{"compound": "CrMnRu", "space_group": "Imma", "method": "r2SCAN", "field gradient Vzz (Cr) [×10²¹ V/m²]": -3.86, "field gradient's asymmetry (Cr)": 0.43, "quadrupole coupling size (Cr) [MHz]": 14.0, "highest NQR line (Cr) [MHz]": 7.22, "field gradient Vzz (Mn) [×10²¹ V/m²]": -3.67, "field gradient's asymmetry (Mn)": 0.12}
{"compound": "La4AuGa12", "space_group": "Im-3m", "method": "r2SCAN", "field gradient Vzz (La) [×10²¹ V/m²]": 7.93, "field gradient's asymmetry (La)": 0.00, "quadrupole coupling size (La) [MHz]": 39.5, "highest NQR line (La) [MHz]": 8.46, "field gradient Vzz (Au) [×10²¹ V/m²]": 0.00}
{"compound": "SrNp(PO4)2", "space_group": "Cmce", "method": "r2SCAN+U", "field gradient Vzz (Sr) [×10²¹ V/m²]": -2.89, "field gradient's asymmetry (Sr)": 0.27, "quadrupole coupling size (Sr) [MHz]": 21.3, "highest NQR line (Sr) [MHz]": 3.54}
{"compound": "KSrLaCl6", "space_group": "P-31c", "method": "r2SCAN+rVV10", "field gradient Vzz (Cl) [×10²¹ V/m²]": -2.65, "field gradient's asymmetry (Cl)": 0.40, "quadrupole coupling size (Cl) [MHz]": 5.23, "highest NQR line (Cl) [MHz]": 2.69}
{"compound": "LaYGaSi", "space_group": "Amm2", "method": "r2SCAN", "field gradient Vzz (La) [×10²¹ V/m²]": 1.67, "field gradient's asymmetry (La)": 0.43, "quadrupole coupling size (La) [MHz]": 8.29, "highest NQR line (La) [MHz]": 1.74, "field gradient Vzz (Y) [×10²¹ V/m²]": -1.31, "field gradient's asymmetry (Y)": 0.76}
{"compound": "Ba2Ni2Ga", "space_group": "C2/c", "method": "r2SCAN", "field gradient Vzz (Ba) [×10²¹ V/m²]": -8.92, "field gradient's asymmetry (Ba)": 0.83, "quadrupole coupling size (Ba) [MHz]": 50.9, "highest NQR line (Ba) [MHz]": 28.3, "field gradient Vzz (Ni) [×10²¹ V/m²]": 1.91, "field gradient's asymmetry (Ni)": 0.45}
{"compound": "AsSeI", "space_group": "P21/c", "method": "r2SCAN+rVV10", "field gradient Vzz (I) [×10²¹ V/m²]": 60.6, "field gradient's asymmetry (I)": 0.13, "quadrupole coupling size (I) [MHz]": 1008, "highest NQR line (I) [MHz]": 301}
{"compound": "β-CaAlF5", "method": "r2SCAN", "field gradient Vzz (Ca) [×10²¹ V/m²]": 2.28, "field gradient's asymmetry (Ca)": 0.98, "quadrupole coupling size (Ca) [MHz]": 2.25, "highest NQR line (Ca) [MHz]": 0.432, "field gradient Vzz (Al) [×10²¹ V/m²]": 2.35, "field gradient's asymmetry (Al)": 0.10}
{"compound": "Ac2Au3Al4Ge", "space_group": "P-4m2", "method": "r2SCAN", "field gradient Vzz (Ac) [×10²¹ V/m²]": -13.1, "field gradient's asymmetry (Ac)": 0.82, "field gradient Vzz (Ge) [×10²¹ V/m²]": -13.0, "field gradient's asymmetry (Ge)": 0.00, "quadrupole coupling size (Ge) [MHz]": 61.7, "highest NQR line (Ge) [MHz]": 10.3}
{"compound": "Sc2MgPt4Zn", "space_group": "R-3m", "method": "r2SCAN", "field gradient Vzz (Sc) [×10²¹ V/m²]": 0.14, "field gradient's asymmetry (Sc)": 0.00, "quadrupole coupling size (Sc) [MHz]": 0.724, "highest NQR line (Sc) [MHz]": 0.155, "field gradient Vzz (Mg) [×10²¹ V/m²]": 0.00, "field gradient Vzz (Zn) [×10²¹ V/m²]": -0.24}
{"compound": "CsH2ClF8", "space_group": "P-1", "method": "r2SCAN", "field gradient Vzz (Cs) [×10²¹ V/m²]": -4.92, "field gradient's asymmetry (Cs)": 0.56, "quadrupole coupling size (Cs) [MHz]": 0.408, "highest NQR line (Cs) [MHz]": 0.085, "field gradient Vzz (H) [×10²¹ V/m²]": 3.94, "field gradient's asymmetry (H)": 0.01}
{"compound": "ErMoC2", "space_group": "Pnma", "method": "r2SCAN", "field gradient Vzz (Mo) [×10²¹ V/m²]": 7.32, "field gradient's asymmetry (Mo)": 0.67, "quadrupole coupling size (Mo) [MHz]": 3.90, "highest NQR line (Mo) [MHz]": 1.09}
{"compound": "pyrite-type GeN2", "method": "r2SCAN", "field gradient Vzz (Ge) [×10²¹ V/m²]": 0.084, "field gradient's asymmetry (Ge)": 0.00, "quadrupole coupling size (Ge) [MHz]": 0.399, "highest NQR line (Ge) [MHz]": 0.066, "field gradient Vzz (N) [×10²¹ V/m²]": 8.42, "field gradient's asymmetry (N)": 0.00}
{"compound": "Co3Si7", "space_group": "Im-3m", "method": "r2SCAN", "field gradient Vzz (Co) [×10²¹ V/m²]": -0.009, "field gradient's asymmetry (Co)": 0.00, "quadrupole coupling size (Co) [MHz]": 0.094, "highest NQR line (Co) [MHz]": 0.020}
{"compound": "K2TlTiBr6", "space_group": "P-1", "method": "r2SCAN+U+rVV10", "field gradient Vzz (K) [×10²¹ V/m²]": 0.95, "field gradient's asymmetry (K)": 0.22, "quadrupole coupling size (K) [MHz]": 1.38, "highest NQR line (K) [MHz]": 0.695, "field gradient Vzz (Tl) [×10²¹ V/m²]": 5.79, "field gradient's asymmetry (Tl)": 0.16}
{"compound": "HgMoO4", "space_group": "C2/c", "method": "r2SCAN", "field gradient Vzz (Mo) [×10²¹ V/m²]": -6.72, "field gradient's asymmetry (Mo)": 0.98, "quadrupole coupling size (Mo) [MHz]": 3.57, "highest NQR line (Mo) [MHz]": 0.948}
{"compound": "NpRu2RhB2", "space_group": "Cmmm", "method": "r2SCAN", "field gradient Vzz (B) [×10²¹ V/m²]": 0.25, "field gradient's asymmetry (B)": 0.67, "quadrupole coupling size (B) [MHz]": 0.246, "highest NQR line (B) [MHz]": 0.132}
{"compound": "SnTaV3O12", "space_group": "R3c", "method": "r2SCAN", "field gradient Vzz (V) [×10²¹ V/m²]": 1.15, "field gradient's asymmetry (V)": 0.66, "quadrupole coupling size (V) [MHz]": 1.44, "highest NQR line (V) [MHz]": 0.294}
{"compound": "Au8Al2Ge", "space_group": "C2/m", "method": "r2SCAN", "field gradient Vzz (Al) [×10²¹ V/m²]": 1.45, "field gradient's asymmetry (Al)": 0.69, "quadrupole coupling size (Al) [MHz]": 5.13, "highest NQR line (Al) [MHz]": 1.43, "field gradient Vzz (Ge) [×10²¹ V/m²]": 7.38, "field gradient's asymmetry (Ge)": 0.21}
{"compound": "Li2Mg3Ir2Al", "space_group": "P-4m2", "method": "r2SCAN", "field gradient Vzz (Li) [×10²¹ V/m²]": 0.02, "field gradient Vzz (Al) [×10²¹ V/m²]": 0.29, "field gradient's asymmetry (Al)": 0.00, "quadrupole coupling size (Al) [MHz]": 1.03, "highest NQR line (Al) [MHz]": 0.309}
{"compound": "Ra3Sb2S8", "space_group": "P-3m1", "method": "r2SCAN+rVV10", "field gradient Vzz (Sb) [×10²¹ V/m²]": -0.45, "field gradient's asymmetry (Sb)": 0.00, "quadrupole coupling size (Sb) [MHz]": 5.89, "highest NQR line (Sb) [MHz]": 1.77}
{"compound": "Sr2AgAu6Zn", "space_group": "C2/m", "method": "r2SCAN", "field gradient Vzz (Zn) [×10²¹ V/m²]": -6.95, "field gradient's asymmetry (Zn)": 0.17, "quadrupole coupling size (Zn) [MHz]": 20.5, "highest NQR line (Zn) [MHz]": 6.12}
{"compound": "ZrNi6Zn6", "space_group": "Immm", "method": "r2SCAN", "field gradient Vzz (Zr) [×10²¹ V/m²]": 0.91, "field gradient's asymmetry (Zr)": 0.05, "quadrupole coupling size (Zr) [MHz]": 3.88, "highest NQR line (Zr) [MHz]": 1.16}
{"compound": "Tl4SBrF", "space_group": "P21/m", "method": "r2SCAN+rVV10", "field gradient Vzz (S) [×10²¹ V/m²]": 1.31, "field gradient's asymmetry (S)": 0.92, "quadrupole coupling size (S) [MHz]": 2.19, "highest NQR line (S) [MHz]": 1.24, "field gradient Vzz (Br) [×10²¹ V/m²]": -3.57, "field gradient's asymmetry (Br)": 0.00}
{"compound": "La3RuCu", "space_group": "C2/m", "method": "r2SCAN", "field gradient Vzz (Ru) [×10²¹ V/m²]": 11.5, "field gradient's asymmetry (Ru)": 0.41, "quadrupole coupling size (Ru) [MHz]": 128, "highest NQR line (Ru) [MHz]": 37.4, "field gradient Vzz (Cu) [×10²¹ V/m²]": 4.15, "field gradient's asymmetry (Cu)": 0.54}
{"compound": "RuNb3S6", "space_group": "P6322", "method": "r2SCAN", "field gradient Vzz (Ru) [×10²¹ V/m²]": 3.69, "field gradient's asymmetry (Ru)": 0.00, "quadrupole coupling size (Ru) [MHz]": 41.0, "highest NQR line (Ru) [MHz]": 12.3, "field gradient Vzz (S) [×10²¹ V/m²]": 4.80, "field gradient's asymmetry (S)": 0.17}
{"compound": "Sc8GeSe4S3", "space_group": "R-3m", "method": "r2SCAN", "field gradient Vzz (Ge) [×10²¹ V/m²]": 0.21, "field gradient's asymmetry (Ge)": 0.00, "quadrupole coupling size (Ge) [MHz]": 0.983, "highest NQR line (Ge) [MHz]": 0.164, "field gradient Vzz (S) [×10²¹ V/m²]": 0.62, "field gradient's asymmetry (S)": 0.44}
{"compound": "C9H11ClCuN6", "space_group": "Pmn21", "method": "r2SCAN+rVV10", "field gradient Vzz (Cu) [×10²¹ V/m²]": -9.55, "field gradient's asymmetry (Cu)": 0.00, "quadrupole coupling size (Cu) [MHz]": 50.8, "highest NQR line (Cu) [MHz]": 25.4, "field gradient Vzz (Cl) [×10²¹ V/m²]": 1.88, "field gradient's asymmetry (Cl)": 0.77}
{"compound": "PrFe2Ge2", "space_group": "I4/mmm", "method": "r2SCAN", "field gradient Vzz (Fe) [×10²¹ V/m²]": -0.68, "field gradient's asymmetry (Fe)": 0.00, "field gradient Vzz (Ge) [×10²¹ V/m²]": 8.39, "field gradient's asymmetry (Ge)": 0.00, "quadrupole coupling size (Ge) [MHz]": 39.8, "highest NQR line (Ge) [MHz]": 6.63}
{"compound": "Mg2Ag3Al", "space_group": "Cmmm", "method": "r2SCAN", "field gradient Vzz (Al) [×10²¹ V/m²]": -0.16, "field gradient's asymmetry (Al)": 0.62, "quadrupole coupling size (Al) [MHz]": 0.583, "highest NQR line (Al) [MHz]": 0.164}
{"compound": "Ba8CoTi3Si8O32", "space_group": "P4", "method": "r2SCAN+U", "field gradient Vzz (Co) [×10²¹ V/m²]": -10.3, "field gradient's asymmetry (Co)": 0.00, "quadrupole coupling size (Co) [MHz]": 104, "highest NQR line (Co) [MHz]": 22.4}
{"compound": "Ba2Pt8P", "space_group": "Amm2", "method": "r2SCAN", "field gradient Vzz (Ba) [×10²¹ V/m²]": 5.08, "field gradient's asymmetry (Ba)": 0.70, "quadrupole coupling size (Ba) [MHz]": 29.0, "highest NQR line (Ba) [MHz]": 15.6, "field gradient Vzz (P) [×10²¹ V/m²]": 2.65, "field gradient's asymmetry (P)": 0.33}